Relaxed structures from a DFT study of interstitial Cl near the interface of SiO2 on Si3N4

They can include metastable forms and reference structures, such as a clean host or a free molecule. Learned potentials proposed many of the starting structures, and made any amorphous part.

A periodic cell (ClH11N81O75Si97, net moment 1 μB), relaxed in r2SCAN:
265
Lattice="11.3 0 0 0 11.3 0 0.0291 0.0511 25.4063" pbc="T T T"
O 6.335 10.161 0.15
Si 6.886 8.631 0.212
N 1.809 6.473 0.331
Si 3.235 9.771 0.298
O 10.501 10.579 0.342
O 8.918 5.922 0.371
N 10.73 7.864 0.357
Si 9.633 2.235 0.689
O 4.981 5.961 0.841
N 4.192 8.393 0.804
O 11.096 2.919 0.917
N 1.693 9.29 0.884
Si 1.161 1.984 1.056
Si 6.091 4.816 1.131
N 3.796 11.167 1.108
N 8.326 3.097 1.309
Si 3.471 3.816 1.347
Si 5.531 10.925 1.293
Si 9.984 6.597 1.382
N 6.273 1.057 1.634
O 2.553 2.522 1.682
N 9.26 0.854 1.846
N 5.073 3.526 1.784
N 6.652 7.979 1.808
Si 1.521 6.131 1.949
Si 10.616 11.115 1.903
N 11.193 5.506 1.973
Si 7.785 1.603 2.096
N 0.677 0.867 2.23
N 2.696 4.956 2.339
Si 5.048 8.423 2.36
N 7.104 5.289 2.46
Si 1.329 9.194 2.58
Si 5.526 2.163 2.754
Si 8.041 3.901 2.81
N 5.228 10.057 2.806
Si 7.402 6.939 2.946
N 9.162 7.117 2.883
N 10.995 9.746 2.851
Si 3.779 11.02 2.901
H 10.287 9.028 2.969
N 1.486 7.539 3.063
N 7.086 2.556 3.431
Si 10.982 4.617 3.441
H 3.652 6.873 3.447
N 2.402 10.181 3.524
N 4.32 1.261 3.659
N 0.877 3.427 3.745
N 9.498 3.853 3.741
N 4.423 7.483 3.672
Si 0.711 1.695 3.836
Si 2.381 4.245 3.861
H 9.726 1.867 4.099
N 10.466 1.281 4.452
Si 9.671 6.728 4.528
N 11.174 6 4.623
N 6.84 7.397 4.579
N 2.431 5.673 4.738
Si 1.356 6.922 4.718
N 1.961 1.144 4.912
N 3.435 3.524 5.001
Si 3.527 1.862 5.121
N 8.455 5.566 5.115
Si 1.901 10.716 5.105
H 7.428 2.469 5.213
Si 5.255 7.212 5.152
Si 9.043 4.029 5.462
N 0.333 10.407 5.674
Si 10.288 0.311 5.787
N 9.284 7.79 5.841
Si 7.8 6.857 5.921
N 8.078 2.718 5.97
Si 3.322 4.99 5.966
N 4.885 5.665 6.018
N 1.858 7.703 6.21
N 3.082 10.145 6.245
N 8.925 10.685 6.281
H 10.873 4.999 6.377
H 5.562 10.679 6.419
N 5.073 8.275 6.554
N 4.181 1.536 6.699
N 10.189 4.307 6.659
Si 3.363 8.523 6.798
Si 9.306 9.087 6.898
Si 4.293 11.132 6.977
N 10.749 0.855 7.316
N 2.291 5.171 7.378
Si 5.808 5.273 7.434
N 7.019 6.557 7.398
Si 0.37 10.641 7.382
Si 7.481 2.49 7.559
N 6.074 3.544 7.657
Si 1.833 6.795 7.743
N 7.707 9.161 7.753
Si 7.993 10.898 7.76
N 6.809 0.871 7.926
Si 6.339 8.137 7.858
N 10.77 9.29 7.957
Si 4.685 2.553 8.1
N 1.643 0.208 8.156
N 0.598 3.159 8.277
Si 10.264 3.797 8.251
N 3.173 7.691 8.327
Si 0.543 1.495 8.417
N 8.94 2.716 8.515
Si 1.968 4.066 8.64
N 4.23 10.842 8.705
N 3.278 3.092 8.896
N 4.915 5.547 8.851
N 0.589 6.952 8.947
Si 5.675 0.373 9.247
N 8.891 11.17 9.2
Si 0.246 8.607 9.309
Si 4.304 7.018 9.446
Si 2.608 10.965 9.445
N 5.625 8.149 9.47
Si 9.415 1.47 9.605
N 10.227 4.859 9.597
H 5.285 4.986 9.611
N 5.11 1.862 9.722
N 1.703 9.546 9.878
N 11.099 1.275 9.981
H 9.378 4.829 10.143
N 1.714 4.831 10.174
Si 0.252 5.741 10.213
N 6.481 10.649 10.306
Si 3.579 2.297 10.432
N 2.426 0.991 10.682
Si 8.065 11.181 10.69
N 10.906 8.689 10.899
Si 5.873 9.142 10.851
N 8.445 1.584 10.999
N 3.868 6.498 11.04
H 8.798 7.051 11.055
Si 0.659 0.866 11.386
Si 2.933 5.023 11.361
Si 1.178 9.215 11.476
N 3.678 3.478 11.726
N 11.169 6.253 11.848
Si 9.976 7.545 11.78
O 7.046 8.746 11.941
N 4.47 9.186 11.917
N 8.713 10.758 12.248
Si 3.769 7.646 12.323
N 0.951 10.68 12.288
N 2.039 8.014 12.41
Si 9.088 1.174 12.51
N 10.791 1.605 12.607
O 2.237 5.415 12.79
O 5.618 4.747 12.938
Si 1.155 6.613 12.944
Si 7.44 9.944 13.016
N 6.092 11.074 13.044
Si 4.537 3.547 13.271
N 9.627 8.17 13.336
Si 4.613 10.257 13.324
H 10.195 8.989 13.531
O 3.265 11.141 13.536
O 5.417 2.253 13.617
O 8.05 1.638 13.698
N 4.666 7.061 13.757
Si 1.703 10.754 13.814
Si 6.023 5.971 13.919
O 7.472 6.76 13.9
Si 6.514 1.151 13.978
Si 0.126 1.903 14.143
O 1.213 3.089 14.192
O 0.838 6.876 14.523
Si 8.425 7.95 14.536
O 0.913 0.572 14.638
O 3.612 3.761 14.635
O 1.523 9.427 14.688
N 7.575 9.448 14.664
N 4.849 9.555 14.907
O 10.27 2.217 15.206
Si 4.524 7.925 15.249
O 6.21 5.168 15.328
Si 2.256 3.299 15.432
O 6.392 0.533 15.491
Si 1.535 8.016 15.463
Si 6.288 10.192 15.65
O 3.056 7.624 15.837
O 9.127 7.771 15.979
O 2.434 1.872 16.242
O 5.646 7.411 16.332
O 1.526 4.353 16.484
Si 6.34 5.978 16.72
Si 10.233 2.001 16.801
O 10.504 5.778 16.819
O 0.816 8.227 16.884
O 8.73 1.563 17.129
Si 9.316 6.784 17.244
O 0.077 0.965 17.256
O 7.831 6.106 17.348
O 6.159 9.954 17.26
Si 1.685 0.897 17.36
Si 0.204 4.66 17.426
O 1.966 10.574 17.463
O 10.572 3.359 17.576
O 5.463 5.144 17.749
Si 1.202 9.263 18.086
O 4.674 2.79 18.348
Si 7.958 1.796 18.522
O 7.263 3.261 18.583
Si 5.833 10.766 18.633
O 6.824 0.709 18.706
O 2.253 1.568 18.726
Si 5.783 3.913 18.731
O 9.707 7.488 18.666
O 11.066 9.727 18.686
O 4.373 0.154 18.766
O 0.554 5.11 18.927
Si 3.822 1.642 19.116
O 2.051 8.421 19.208
Si 10 8.843 19.531
O 9.051 1.494 19.662
O 8.561 9.528 19.765
O 6.041 9.839 19.953
O 5.697 4.615 20.179
O 3.761 6.528 20.155
Si 0.705 4.975 20.532
Si 2.474 7.479 20.481
O 3.921 2.123 20.653
O 1.799 3.798 20.733
Si 7.389 9.805 20.862
O 1.287 6.448 20.952
O 10.673 8.784 21.021
Si 4.769 5.609 21.056
Si 8.998 0.973 21.191
O 10.627 4.532 21.34
O 10.319 0.1 21.5
Si 3.102 3.227 21.503
O 7.724 11.283 21.491
O 2.922 8.469 21.706
O 5.658 6.612 21.927
O 8.958 2.371 22
O 3.945 4.538 21.965
O 7.285 8.667 22.014
Si 10.919 10.018 22.075
O 1.199 10.326 22.306
Si 10.004 3.511 22.497
O 2.635 2.392 22.782
Si 6.734 7.369 22.851
Si 2.286 9.302 22.934
O 11.255 2.654 23.044
O 7.887 6.3 23.216
Cl 10.66 6.623 23.461
O 10.189 9.612 23.457
Si 1.404 2.875 23.682
O 9.196 4.171 23.748
O 1.5 4.541 23.763
O 1.411 8.289 23.826
O 3.686 6.525 24.009
O 3.302 9.938 24.048
Si 8.264 5.303 24.443
N 6.091 7.796 24.384
Si 2.557 5.472 24.579
H 9.522 1.762 24.742
O 1.524 1.815 24.909
Si 9.964 9.309 25.016
O 6.863 4.722 25.078
Si 4.695 7.172 25.143
O 3.399 4.233 25.207
O 8.452 8.873 25.245
Si 1.13 8.013 25.37

A periodic cell (ClH11N81O75Si97, charge -1), relaxed in r2SCAN:
265
Lattice="11.3 0 0 0 11.3 0 0.0291 0.0511 25.4063" pbc="T T T"
Si 6.883 8.622 0.214
O 6.336 10.156 0.156
N 1.783 6.479 0.344
Si 3.23 9.751 0.302
O 8.937 5.938 0.436
O 10.483 10.611 0.352
N 10.733 7.95 0.546
Si 9.63 2.262 0.693
O 4.996 5.946 0.822
N 4.19 8.382 0.823
O 11.09 2.953 0.932
N 1.693 9.293 0.881
Si 1.165 2.032 1.066
Si 6.168 4.835 1.063
N 3.8 11.162 1.094
N 8.31 3.104 1.318
Si 3.502 3.853 1.34
Si 5.535 10.925 1.294
Si 10.004 6.639 1.414
N 6.285 1.052 1.64
O 2.563 2.566 1.688
N 5.109 3.536 1.736
N 6.65 7.981 1.821
N 9.277 0.887 1.879
Si 10.628 11.142 1.906
N 11.204 5.524 2.014
Si 1.526 6.145 1.964
Si 7.79 1.611 2.108
N 0.688 0.903 2.236
N 2.725 4.986 2.35
Si 5.048 8.427 2.367
N 7.1 5.298 2.475
Si 1.317 9.209 2.573
Si 5.53 2.183 2.731
Si 8.036 3.914 2.812
N 5.222 10.064 2.812
N 9.159 7.126 2.93
H 10.299 9.066 2.935
N 11.002 9.798 2.891
Si 3.774 11.03 2.887
Si 7.408 6.939 2.954
N 1.487 7.558 3.083
N 7.081 2.564 3.442
Si 10.984 4.631 3.458
H 3.651 6.884 3.456
N 2.399 10.197 3.52
N 4.316 1.28 3.643
N 9.497 3.863 3.749
N 4.419 7.496 3.688
Si 0.718 1.714 3.839
N 0.886 3.444 3.759
Si 2.391 4.26 3.857
H 9.725 1.843 4.077
N 10.478 1.307 4.477
Si 9.666 6.729 4.553
N 6.839 7.394 4.599
N 11.172 6.007 4.662
Si 1.35 6.933 4.724
N 2.425 5.682 4.751
N 1.964 1.155 4.923
N 3.442 3.535 5.004
Si 3.533 1.871 5.109
Si 1.901 10.726 5.098
H 7.424 2.468 5.21
N 8.455 5.558 5.156
Si 5.253 7.218 5.158
Si 9.044 4.018 5.461
N 0.337 10.415 5.686
Si 10.292 0.316 5.79
Si 7.794 6.852 5.94
N 9.276 7.785 5.874
N 8.073 2.709 5.974
Si 3.319 4.995 5.97
N 4.878 5.674 6.036
N 1.856 7.71 6.224
N 3.077 10.151 6.249
N 8.926 10.69 6.288
H 10.892 4.963 6.358
H 5.562 10.683 6.423
N 5.068 8.282 6.566
N 4.183 1.541 6.697
N 10.207 4.272 6.651
Si 3.358 8.529 6.803
Si 9.299 9.09 6.909
Si 4.289 11.137 6.974
N 10.744 0.855 7.329
N 2.288 5.174 7.388
Si 5.802 5.279 7.444
N 7.011 6.563 7.421
Si 0.371 10.643 7.387
Si 7.478 2.494 7.559
N 6.072 3.549 7.667
Si 1.831 6.799 7.746
N 7.699 9.171 7.766
Si 7.989 10.903 7.761
N 6.806 0.875 7.934
Si 6.331 8.144 7.863
N 10.767 9.296 7.969
Si 4.683 2.554 8.097
N 1.642 0.21 8.165
Si 10.265 3.793 8.248
N 0.599 3.157 8.296
N 3.169 7.695 8.337
Si 0.54 1.494 8.424
N 8.935 2.72 8.523
Si 1.967 4.067 8.644
N 4.228 10.846 8.707
N 3.276 3.092 8.9
N 4.909 5.546 8.864
N 0.589 6.956 8.956
Si 5.672 0.376 9.248
N 8.885 11.174 9.205
Si 0.245 8.61 9.313
Si 2.608 10.966 9.448
Si 4.299 7.019 9.451
N 5.618 8.152 9.478
Si 9.412 1.471 9.608
N 10.226 4.86 9.594
H 5.28 4.986 9.624
N 5.108 1.863 9.726
N 1.703 9.548 9.886
N 11.096 1.271 9.989
H 9.367 4.848 10.123
N 1.71 4.831 10.181
Si 0.249 5.742 10.213
N 6.473 10.653 10.314
Si 3.577 2.297 10.432
N 2.426 0.991 10.689
Si 8.058 11.183 10.692
N 10.904 8.691 10.906
Si 5.865 9.145 10.854
N 8.441 1.584 11.004
N 3.864 6.498 11.047
H 8.794 7.057 11.058
Si 0.658 0.863 11.389
Si 2.929 5.024 11.365
Si 1.177 9.215 11.481
N 3.674 3.479 11.728
Si 9.974 7.547 11.783
N 11.164 6.253 11.851
O 7.036 8.743 11.945
N 4.461 9.187 11.922
N 8.706 10.755 12.25
Si 3.763 7.645 12.327
N 0.952 10.678 12.295
N 2.034 8.012 12.414
Si 9.085 1.169 12.513
N 10.786 1.596 12.611
O 2.232 5.413 12.796
O 5.614 4.747 12.933
Si 1.15 6.612 12.947
Si 7.433 9.941 13.017
N 6.085 11.071 13.047
Si 4.536 3.544 13.268
N 9.62 8.168 13.34
Si 4.604 10.255 13.327
H 10.193 8.981 13.541
O 3.261 11.147 13.545
O 5.422 2.253 13.61
O 8.049 1.629 13.705
N 4.658 7.056 13.76
Si 1.7 10.751 13.822
Si 6.016 5.969 13.918
O 7.465 6.759 13.9
Si 6.51 1.146 13.98
Si 0.121 1.892 14.146
O 1.227 3.062 14.174
O 0.833 6.877 14.526
Si 8.417 7.949 14.54
O 0.893 0.554 14.648
O 3.614 3.748 14.635
O 1.534 9.421 14.692
N 7.566 9.446 14.666
N 4.84 9.547 14.906
O 10.271 2.229 15.205
O 6.204 5.158 15.321
Si 4.517 7.917 15.255
Si 2.255 3.281 15.426
O 6.38 0.529 15.491
Si 1.53 8.013 15.473
Si 6.276 10.187 15.65
O 3.05 7.615 15.847
O 9.118 7.769 15.981
O 2.422 1.856 16.241
O 5.643 7.397 16.329
O 1.518 4.343 16.457
Si 6.338 5.963 16.717
Si 10.22 2.009 16.802
O 10.504 5.773 16.798
O 0.799 8.229 16.883
O 8.709 1.589 17.111
Si 9.315 6.773 17.242
O 0.059 0.966 17.255
O 7.833 6.086 17.331
O 6.136 9.943 17.253
Si 1.666 0.891 17.372
Si 0.206 4.659 17.414
O 1.934 10.567 17.484
O 10.567 3.364 17.573
O 5.468 5.126 17.743
Si 1.169 9.252 18.106
O 4.667 2.794 18.358
Si 7.953 1.784 18.523
O 7.259 3.249 18.62
Si 5.81 10.766 18.623
O 4.352 0.16 18.746
O 6.805 0.704 18.67
O 2.239 1.575 18.726
O 9.7 7.462 18.665
O 11.031 9.706 18.701
Si 5.78 3.912 18.753
O 0.581 5.11 18.898
Si 3.808 1.647 19.122
O 2.013 8.402 19.217
O 9.06 1.425 19.628
Si 9.972 8.812 19.554
O 8.524 9.486 19.756
O 6.009 9.837 19.934
O 3.696 6.487 20.128
O 5.687 4.64 20.183
Si 0.672 4.938 20.514
Si 2.417 7.438 20.487
O 3.913 2.115 20.659
O 1.806 3.794 20.708
O 1.226 6.418 20.949
Si 7.354 9.794 20.852
O 10.633 8.739 21.04
Si 4.73 5.62 21.054
Si 8.996 0.932 21.173
O 10.588 4.407 21.218
Si 3.09 3.224 21.506
O 7.693 11.276 21.453
O 10.29 11.332 21.507
O 2.872 8.407 21.72
O 5.562 6.686 21.898
O 8.964 2.324 21.959
O 3.94 4.53 21.967
O 7.229 8.686 22.013
Si 10.887 9.959 22.115
O 1.172 10.274 22.312
Si 9.975 3.497 22.472
O 2.612 2.389 22.778
Si 6.679 7.376 22.837
O 11.242 2.668 23.044
Si 2.232 9.23 22.956
O 7.791 6.276 23.121
Cl 10.461 6.413 23.465
O 10.186 9.572 23.508
Si 1.387 2.898 23.679
O 9.086 4.051 23.714
O 1.508 4.559 23.733
O 1.321 8.232 23.83
O 3.664 6.547 24.018
O 3.27 9.868 24.049
Si 8.455 5.42 24.355
N 6.072 7.812 24.383
Si 2.529 5.496 24.581
H 9.536 1.754 24.761
O 1.519 1.855 24.919
O 6.981 4.835 25.055
Si 4.692 7.168 25.148
Si 9.973 9.285 25.084
O 3.376 4.256 25.204
O 8.446 8.864 25.26
Si 1.063 8.007 25.395

A periodic cell (ClH11N81O75Si97, charge -1), relaxed in r2SCAN:
265
Lattice="11.3 0 0 0 11.3 0 0.0291 0.0511 25.4063" pbc="T T T"
O 6.318 10.187 0.157
N 1.861 6.514 0.328
Si 6.887 8.668 0.265
Si 3.199 9.761 0.314
O 10.519 10.59 0.334
O 8.93 5.915 0.35
N 10.72 7.857 0.414
Si 9.683 2.295 0.802
O 4.967 5.978 0.823
N 4.193 8.424 0.839
N 1.664 9.284 0.878
Si 1.136 2.006 1.101
Si 6.089 4.841 1.088
N 3.763 11.175 1.095
N 8.296 3.105 1.303
Si 3.438 3.844 1.292
Si 5.498 10.949 1.285
O 11.058 2.866 1.439
Si 9.988 6.607 1.38
N 6.245 1.084 1.603
O 2.57 2.518 1.648
N 5.056 3.547 1.706
N 6.63 8.001 1.849
N 9.24 0.841 1.854
Si 1.536 6.143 1.937
Si 10.622 11.112 1.901
N 11.203 5.559 2.036
Si 7.763 1.601 2.078
N 0.745 0.786 2.239
N 2.691 4.953 2.34
N 7.086 5.298 2.442
Si 5.037 8.462 2.39
Si 1.304 9.196 2.578
Si 5.497 2.197 2.71
Si 8.019 3.908 2.806
N 5.211 10.102 2.813
N 9.142 7.103 2.894
H 10.27 9.015 2.938
N 10.972 9.745 2.869
Si 3.747 11.043 2.887
Si 7.39 6.94 2.953
N 1.5 7.546 3.077
N 7.051 2.569 3.419
Si 10.99 4.594 3.438
H 3.571 7.004 3.49
N 2.402 10.165 3.529
N 4.295 1.293 3.631
N 9.485 3.852 3.74
N 4.412 7.519 3.701
Si 0.726 1.68 3.828
N 0.895 3.421 3.804
Si 2.39 4.25 3.863
H 9.739 1.864 4.077
N 10.474 1.279 4.445
Si 9.663 6.711 4.526
N 6.828 7.387 4.593
N 2.434 5.679 4.744
N 11.166 5.989 4.657
Si 1.342 6.916 4.719
N 1.967 1.132 4.926
N 3.448 3.529 5.009
Si 3.527 1.866 5.111
N 8.44 5.551 5.127
Si 1.903 10.705 5.1
H 7.415 2.458 5.201
Si 5.245 7.214 5.163
Si 9.033 4.014 5.452
N 0.332 10.4 5.674
Si 10.288 0.304 5.772
N 9.273 7.776 5.847
Si 7.793 6.845 5.927
N 8.069 2.699 5.961
Si 3.318 4.99 5.969
N 4.878 5.669 6.033
N 1.852 7.698 6.22
N 3.075 10.136 6.254
N 8.924 10.678 6.277
H 10.862 4.978 6.356
H 5.559 10.672 6.417
N 5.068 8.272 6.571
N 4.183 1.528 6.694
N 10.181 4.285 6.652
Si 3.355 8.516 6.804
Si 9.299 9.077 6.892
Si 4.288 11.124 6.971
N 10.74 0.848 7.311
N 2.285 5.165 7.384
Si 5.805 5.268 7.438
N 7.016 6.551 7.411
Si 0.364 10.634 7.376
Si 7.475 2.481 7.549
N 6.071 3.538 7.656
Si 1.826 6.789 7.743
N 7.702 9.157 7.756
Si 7.991 10.891 7.754
N 6.805 0.862 7.925
Si 6.334 8.131 7.86
N 10.763 9.285 7.958
Si 4.68 2.546 8.091
N 1.635 0.202 8.156
Si 10.256 3.789 8.243
N 0.59 3.151 8.28
N 3.165 7.682 8.335
Si 0.533 1.487 8.41
N 8.93 2.709 8.515
Si 1.961 4.057 8.637
N 4.225 10.836 8.703
N 3.27 3.082 8.891
N 4.913 5.535 8.858
N 0.582 6.946 8.952
Si 5.67 0.366 9.241
N 8.884 11.165 9.2
Si 0.239 8.602 9.306
Si 4.299 7.007 9.445
Si 2.603 10.958 9.439
N 5.62 8.139 9.473
Si 9.408 1.464 9.603
N 10.221 4.848 9.595
H 5.28 4.975 9.619
N 5.106 1.855 9.717
N 1.698 9.54 9.877
N 11.093 1.266 9.978
H 9.364 4.833 10.127
N 1.704 4.819 10.176
Si 0.244 5.733 10.211
N 6.472 10.643 10.306
Si 3.574 2.289 10.424
N 2.422 0.983 10.68
Si 8.057 11.172 10.687
Si 5.864 9.135 10.847
N 10.902 8.684 10.899
N 8.44 1.574 11.002
N 3.858 6.486 11.037
H 8.792 7.052 11.056
Si 0.656 0.855 11.379
Si 2.923 5.014 11.36
Si 1.175 9.207 11.473
N 3.676 3.472 11.717
N 11.161 6.247 11.848
Si 9.972 7.542 11.78
O 7.035 8.735 11.939
N 4.458 9.176 11.909
N 8.705 10.743 12.244
Si 3.762 7.633 12.317
N 0.951 10.67 12.287
N 2.034 8.005 12.408
Si 9.087 1.157 12.51
N 10.787 1.589 12.602
O 2.228 5.407 12.79
O 5.631 4.739 12.905
Si 1.147 6.606 12.944
Si 7.43 9.932 13.013
N 6.083 11.06 13.04
Si 4.551 3.54 13.25
N 9.621 8.168 13.336
Si 4.601 10.243 13.315
H 10.19 8.985 13.533
O 3.259 11.136 13.536
O 5.433 2.247 13.592
O 8.057 1.609 13.709
N 4.663 7.039 13.743
Si 1.697 10.743 13.815
Si 6.028 5.959 13.896
O 7.471 6.757 13.878
Si 6.512 1.134 13.974
Si 0.142 1.896 14.127
O 1.274 3.039 14.125
O 0.824 6.876 14.522
Si 8.416 7.943 14.533
O 0.893 0.55 14.639
O 3.639 3.754 14.621
O 1.528 9.415 14.688
N 7.56 9.438 14.663
N 4.834 9.525 14.887
O 10.318 2.284 15.196
Si 4.518 7.894 15.24
O 6.229 5.143 15.292
Si 2.273 3.28 15.397
O 6.368 0.517 15.484
Si 1.531 8.007 15.469
Si 6.258 10.175 15.641
O 3.05 7.595 15.825
O 9.108 7.757 15.976
O 2.441 1.866 16.23
O 5.634 7.364 16.32
O 1.513 4.346 16.404
Si 6.334 5.928 16.701
Si 10.255 2.022 16.788
O 10.491 5.761 16.794
O 0.829 8.227 16.896
O 8.737 1.592 17.054
O 0.081 0.961 17.231
Si 9.304 6.761 17.238
O 6.074 9.929 17.239
O 7.822 6.074 17.335
Si 1.691 0.901 17.365
Si 0.226 4.664 17.394
O 1.967 10.577 17.469
O 10.605 3.359 17.594
O 5.465 5.05 17.695
Si 1.238 9.25 18.109
Si 7.973 1.749 18.465
O 4.673 2.796 18.529
O 6.817 0.678 18.595
O 7.29 3.214 18.588
Si 5.788 10.768 18.61
O 2.234 1.585 18.727
O 9.691 7.472 18.653
O 11.108 9.677 18.747
O 4.346 0.171 18.811
Si 5.828 3.904 18.771
O 0.654 5.15 18.85
Si 3.775 1.64 19.232
O 2.162 8.429 19.181
Si 9.986 8.811 19.547
O 9.094 1.353 19.55
O 8.55 9.523 19.74
O 6.022 9.83 19.911
O 5.863 4.725 20.15
O 3.856 6.548 20.241
Si 0.748 5.018 20.473
Si 2.538 7.484 20.48
O 1.865 3.869 20.687
O 3.789 2.031 20.786
Si 7.366 9.837 20.821
O 1.298 6.508 20.874
Si 8.995 0.959 21.121
Si 4.883 5.599 21.101
O 10.591 8.717 21.059
O 10.595 4.649 21.168
O 7.669 11.333 21.405
Si 3.059 3.246 21.608
O 10.242 11.335 21.553
O 2.909 8.476 21.72
O 8.943 2.412 21.798
O 4.114 4.447 21.926
O 5.801 6.547 22.019
O 7.243 8.753 22.01
Si 10.839 9.948 22.124
Si 9.942 3.606 22.298
O 1.118 10.258 22.339
O 11.243 2.779 22.762
O 2.499 2.521 22.909
Si 6.799 7.455 22.898
Si 2.195 9.22 22.957
O 1.818 4.847 23.266
O 8.107 6.61 23.325
O 8.934 4.283 23.393
O 10.124 9.483 23.494
Si 1.214 3.204 23.698
O 1.274 8.166 23.782
O 3.749 6.644 23.99
O 3.212 9.852 24.067
Si 8.263 5.376 24.385
N 6.118 7.847 24.421
Si 2.584 5.591 24.463
H 9.773 1.922 24.814
Cl 11.175 4.561 24.843
O 1.246 2.033 24.918
O 6.857 4.806 25.02
Si 9.974 9.278 25.087
O 3.267 4.286 25.166
Si 4.716 7.23 25.163
Si 1.081 7.997 25.376
O 8.458 8.927 25.394
